W, point defect Sb_W, 1 out of 32 | PBEsol (remark: doubtful) | substitution energy: 1.69 eV
ZrTiSe4 in C2/m | mBEEF | density of states within about 0.4 eV of the Fermi level: 0.145 states/eV per atom
BaIrCu in C2/m, point defect La_Ba, 1 out of 12 | HSE06 | density of states within about 0.4 eV of the Fermi level: 0.289 states/eV per atom
NbTi₂Si₃C₆ in P3m1, neutral point defect Va_Nb, 48-atom supercell, referenced to the pure elements | TM (remark: doubtful: it includes the strain energy of another functional's geometry) | defect formation energy: 3.99 eV
V₁₁Ru in Immm | SOGGA (remark: doubtful: it includes the strain energy of another functional's geometry) | energy of formation: -0.11 eV per atom
Bi3AsSe3 in P21/m, (010) surface, 4.2 Å film | HSE12s | ionization potential: 5.54 eV
Pt₈In in I4/mmm | PBEsol | bulk modulus: 260 GPa
In₅Ga₂As₂Sb₅ in R3m, neutral point defect Va_Sb (site 3 of 5), 42-atom simulation cell | r2SCAN | mean outward shift of the defect site's first shell of neighbours: -0.330 Å | largest shift of a host atom: 0.561 Å
InGa₂As₂Sb(100) surface in Imm2, 8.4 Å thick film | r2SCAN | ionization potential: 4.94 eV
ordered ScIn₀.₅Ga₂Al₀.₅As₄ in Pm | PBEsol | hole mass (harmonic mean over directions): 0.205 m_e | energy of mixing from In3Ga4AlAs8 and Sc3Ga4AlAs8 in the Pm structure: 6.951 meV/atom
VMoN(100) surface in P4/nmm, 5.8 Å thick film | HSE06 (remark: doubtful: this k-mesh is coarse for a metal) | work function: 3.90 eV
Ga₂BN₂P in Imm2 | PBEsol | mean electron mass: 0.35 electron masses
In₅Ga₂P₃As₄ in Cm, neutral point defect Va_In (site 3 of 5), 42-atom supercell, referenced to the pure elements | HSE06 (remark: doubtful: it includes the strain energy of another functional's geometry) | defect formation energy: 4.90 eV
ScZnGaO₄ in R3m, neutral point defect Va_Zn, 28-atom supercell, referenced to the pure elements | MACE-MPA-0 (machine-learned potential) | defect formation energy: 5.32 eV
Rh₅Sn₇ in I4mm, neutral point defect Sn_Rh (10-fold site), 36-atom host supercell, Sn-rich regime | HSE06 (remark: doubtful: it includes the strain energy of another functional's geometry) | defect formation energy: 0.84 eV
Ag₂Al(100) surface in C2/m, 4.9 Å thick film | PBEsol | surface energy: 1.15 J/m²
CoCuInBi(010) surface in Pmc2₁, 5.5 Å thick film | r2SCAN (remark: doubtful) | work function: 4.39 eV
Ca2Al3 in Fdd2 | LDA (remark: doubtful: it includes the strain energy of another functional's geometry) | energy of formation: -0.27 eV per atom
Y₂SnC(101̄0) surface in P6₃/mmc, 12.4 Å thick film | r2SCAN (remark: doubtful) | density of states within about 0.2 eV of the Fermi level: 0.348 states/eV per atom
MgY5Sc4 in P4/mmm | MACE-MPA-0 (machine-learned potential) | volume: 28.5 Å³ per atom
Al3TeSe3 in Pm | PET-OMat-S (machine-learned potential) (remark: doubtful: it includes the strain energy of another functional's geometry) | energy of formation: -0.60 eV per atom
ordered CaHf₀.₅Zr₀.₅Sb₂ in P2/m | r2SCAN | density of states within about 0.4 eV of the Fermi level: 0.208 states/eV per atom
Cr₆CoRu in Pm3̄ | r2SCAN | volume: 11.5 Å³ per atom
RuRh2Co in P4/mmm | PBEsol | energy of formation: 0.06 eV per atom